Simulation summary

r2SCAN run on Tl₂PdF₄ [C2/m] finished: electrons per atom (filled shells, Tl 6s) = 1.8, band centre from the valence band top (filled shells, Tl 6s) = -3.00 eV, electrons per atom (filled shells, Tl 6p) = 0.5, band centre from the valence band top (filled shells, Tl 6p) = -3.90 eV, electrons per atom (filled shells, Pd 4d) = 8.4, band centre from the valence band top (filled shells, Pd 4d) = -1.50 eV
r2SCAN run on Sc2Mo2C3 [C2/m] finished: electrons per atom (filled shells, Sc 3d) = 1.8, band centre from the Fermi level (filled shells, Sc 3d) = -2.66 eV, electrons per atom (filled shells, Mo 4d) = 5.0, band centre from the Fermi level (filled shells, Mo 4d) = -3.48 eV, electrons per atom (filled shells, C 2p) = 3.3, band centre from the Fermi level (filled shells, C 2p) = -3.85 eV
r2SCAN run on Ca₃Ir₇B₂ [R3̄m] finished: electrons per atom (filled shells, Ir 5d) = 8.1, band centre from the Fermi level (filled shells, Ir 5d) = -2.92 eV, electrons per atom (filled shells, B 2p) = 2.5, band centre from the Fermi level (filled shells, B 2p) = -4.97 eV
r²SCAN+U run on Mn₃Ta₂O₈ [I4₁/a] finished: electrons per atom (filled shells, Mn 3d) = 5.2, band centre from the valence band top (filled shells, Mn 3d) = -2.50 eV, electrons per atom (filled shells, Ta 5d) = 2.3, band centre from the valence band top (filled shells, Ta 5d) = -5.04 eV, electrons per atom (filled shells, O 2p) = 5.0, band centre from the valence band top (filled shells, O 2p) = -3.70 eV
r2SCAN run on RbCuRuF₆ [C2/c] finished: electrons per atom (filled shells, F 2p) = 5.6, band centre from the valence band top (filled shells, F 2p) = -5.59 eV
r²SCAN+rVV10 run on C₁₆H₁₂CuN₄O₄ [C2/c] finished: electrons per atom (filled shells, N 2p) = 3.5, band centre from the valence band top (filled shells, N 2p) = -6.10 eV, electrons per atom (filled shells, H 1s) = 0.6, band centre from the valence band top (filled shells, H 1s) = -6.97 eV
r2SCAN run on cubic Laves phase TiCo₂ finished: electrons per atom (filled shells, Ti 3d) = 2.9, band centre from the Fermi level (filled shells, Ti 3d) = -2.26 eV, electrons per atom (filled shells, Co 3d) = 7.8, band centre from the Fermi level (filled shells, Co 3d) = -2.86 eV
r2SCAN run on V₆CoRh₅ [Immm] finished: electrons per atom (filled shells, V 3d) = 3.8, band centre from the Fermi level (filled shells, V 3d) = -1.98 eV, electrons per atom (filled shells, Co 3d) = 7.8, band centre from the Fermi level (filled shells, Co 3d) = -2.13 eV, electrons per atom (filled shells, Rh 4d) = 8.3, band centre from the Fermi level (filled shells, Rh 4d) = -3.29 eV
r2SCAN run on AuIn₃Ga₃Ge₂ [P6̄2m] finished: electrons per atom (filled shells, Ge 4p) = 2.7, band centre from the Fermi level (filled shells, Ge 4p) = -3.45 eV
r²SCAN+rVV10 run on ordered Cs₀.₅Na₀.₅GaI₄ [R3̄] finished: electrons per atom (filled shells, Cs 5p) = 6.0, band centre from the valence band top (filled shells, Cs 5p) = -7.26 eV, electrons per atom (filled shells, Ga 4s) = 1.1, band centre from the valence band top (filled shells, Ga 4s) = -6.68 eV, electrons per atom (filled shells, Ga 4p) = 1.8, electrons per atom (filled shells, I 5p) = 5.3
r2SCAN run on Cu6AuZn5 [Immm] finished: electrons per atom (filled shells, Cu 3d) = 9.8, band centre from the Fermi level (filled shells, Cu 3d) = -3.26 eV, electrons per atom (filled shells, Au 5d) = 9.7, band centre from the Fermi level (filled shells, Au 5d) = -5.22 eV, electrons per atom (filled shells, Zn 3d) = 10, band centre from the Fermi level (filled shells, Zn 3d) = -7.74 eV
r²SCAN+rVV10 run on KCeSiS₄ [P2₁/m] finished: electrons per atom (filled shells, S 3p) = 4.7, band centre from the valence band top (filled shells, S 3p) = -3.29 eV
r²SCAN+rVV10 run on LiTl₂GeCl₅ [Cmc2₁] finished: electrons per atom (filled shells, Tl 6s) = 1.9, band centre from the valence band top (filled shells, Tl 6s) = -3.22 eV, electrons per atom (filled shells, Tl 6p) = 0.8, electrons per atom (filled shells, Ge 4s) = 1.9, band centre from the valence band top (filled shells, Ge 4s) = -5.59 eV, electrons per atom (filled shells, Ge 4p) = 1.5
r²SCAN+rVV10 run on Ta₃TeCl₇ [P3̄m1] finished: electrons per atom (filled shells, Ta 5d) = 3.7, band centre from the valence band top (filled shells, Ta 5d) = -2.87 eV, electrons per atom (filled shells, Te 5s) = 1.8, band centre from the valence band top (filled shells, Te 5s) = -10.77 eV, electrons per atom (filled shells, Te 5p) = 4.1, band centre from the valence band top (filled shells, Te 5p) = -2.29 eV
r²SCAN+rVV10 run on PtCOCl₂ [P4₂/m] finished: electrons per atom (filled shells, Cl 3p) = 5.3, band centre from the valence band top (filled shells, Cl 3p) = -2.98 eV
r2SCAN run on BaMg₂RhIn [P4/mmm] finished: electrons per atom (filled shells, In 5p) = 2.9, band centre from the Fermi level (filled shells, In 5p) = -1.88 eV
r2SCAN run on UGa₃ [Pm3̄m] finished: electrons per atom (filled shells, Ga 4p) = 1.7, band centre from the Fermi level (filled shells, Ga 4p) = -2.88 eV
r2SCAN run on Ti₃Pd₃GeSi₂ [P6̄2m] finished: electrons per atom (filled shells, Ti 3d) = 2.9, band centre from the Fermi level (filled shells, Ti 3d) = -1.84 eV, electrons per atom (filled shells, Pd 4d) = 9.2, band centre from the Fermi level (filled shells, Pd 4d) = -4.10 eV, electrons per atom (filled shells, Ge 4s) = 1.4, band centre from the Fermi level (filled shells, Ge 4s) = -9.36 eV
r²SCAN+rVV10 run on Ba₂ZnSnTe₅ [Cmc2₁] finished: electrons per atom (filled shells, Ba 5p) = 6.0, band centre from the Fermi level (filled shells, Ba 5p) = -13.14 eV, electrons per atom (filled shells, Zn 3d) = 10, band centre from the Fermi level (filled shells, Zn 3d) = -7.04 eV, electrons per atom (filled shells, Sn 5s) = 1.6, band centre from the Fermi level (filled shells, Sn 5s) = -7.03 eV
r2SCAN run on Ti₅Ga₂C₃ [R3̄m] finished: electrons per atom (filled shells, Ti 3d) = 2.8, band centre from the Fermi level (filled shells, Ti 3d) = -2.48 eV, electrons per atom (filled shells, Ga 4s) = 1.2, band centre from the Fermi level (filled shells, Ga 4s) = -5.81 eV, electrons per atom (filled shells, Ga 4p) = 2.3, band centre from the Fermi level (filled shells, Ga 4p) = -2.43 eV
r2SCAN run on UCoGa₅ [P4/mmm] finished: electrons per atom (filled shells, Ga 4s) = 1.0, band centre from the Fermi level (filled shells, Ga 4s) = -6.32 eV, electrons per atom (filled shells, Ga 4p) = 1.9, band centre from the Fermi level (filled shells, Ga 4p) = -3.38 eV
r²SCAN+U+rVV10 run on alpha-VTeO₄ finished: electrons per atom (filled shells, V 3d) = 3.0, band centre from the valence band top (filled shells, V 3d) = -3.43 eV, electrons per atom (filled shells, Te 5s) = 1.4, band centre from the valence band top (filled shells, Te 5s) = -9.43 eV, electrons per atom (filled shells, Te 5p) = 1.8, band centre from the valence band top (filled shells, Te 5p) = -5.59 eV
r²SCAN+rVV10 run on C6H16FeN2O6P2 [P-1] finished: electrons per atom (filled shells, C 2p) = 3.0, band centre from the valence band top (filled shells, C 2p) = -6.26 eV, electrons per atom (filled shells, P 3p) = 2.6, band centre from the valence band top (filled shells, P 3p) = -4.16 eV, electrons per atom (filled shells, O 2p) = 4.4, band centre from the valence band top (filled shells, O 2p) = -5.47 eV
r2SCAN run on Ba5Ag [P4/mmm] finished: electrons per atom (filled shells, Ba 5p) = 6.0, band centre from the Fermi level (filled shells, Ba 5p) = -14.64 eV, electrons per atom (filled shells, Ag 4d) = 9.9, band centre from the Fermi level (filled shells, Ag 4d) = -4.70 eV